formula  system  functional  remark  result
4H-SiC  Mg_{Si}-Ti_{Si} associate, 4H polytype, charge -1, spin 1/2, on the quasi-cubic site of Si and the quasi-cubic site of Si, about C1 symmetry, nucleus: C with 4 Si at 1.88 to 1.90 Å, 2.88 Å from the atom with the most spin  DFT-HSE06  -  smallest-magnitude principal value of the ¹³C hyperfine tensor 7.29 MHz; ¹³C hyperfine principal value A2 (intermediate in magnitude) 7.44 MHz; largest-magnitude principal value of the ¹³C hyperfine tensor 25.5 MHz; core-polarization correction to the ¹³C Fermi-contact hyperfine coupling -6.45 MHz
(Si, C)-codoped zb-Al₀.₆₇Sc₀.₃₃N (Si on 2.08% of cation sites, C on 2.08% of anion sites)  unstressed, disorder represented by a single Al₃₁Sc₁₆SiCN₄₇ quasirandom cell  DFT (LDA)  not checked against measurements  energy referenced to the wurtzite polymorph 99.9 meV per formula unit